First-principles data

Calculations on HfZrN2 [P-6m2] (-1% biaxial strain in the (0001) plane) with PET-OMAD-S (machine-learned potential) yield an E_strain of 3.858 meV per atom and an average in-plane stress (tensile positive) of -5.465 GPa.